{"formula": "HfZr4Nb2N7", "sg": "C2/m", "xc": "TPSS", "remark": "doubtful: it includes the strain energy of another functional's geometry", "heat of formation [eV atom⁻¹]": -1.61}
{"formula": "calcium silver phosphide (CaAgP)", "sg": "P-62m", "xc": "PBE+D3(BJ)", "computed band gap [eV]": 0.00}